ordered Hf0.5Zr0.5O2 [Pc], Cu_Hf center, polar orthorhombic phase, Hf and Zr in alternate (001) planes, charge -1, spin 1, about C1 symmetry, nucleus: Zr with 7 O at 2.04 to 2.28 Å, 3.5 Å from the atom with the most spin
functional: r²SCAN on HSE06 geometries
remark: hardly checked against measurements for such a metal; the isotropic part lacks core polarization; in a test radical the isotropic part was over 25% off the all-electron value
⁹¹Zr dipolar hyperfine term T (A∥ = a_iso + 2T): -1.48 MHz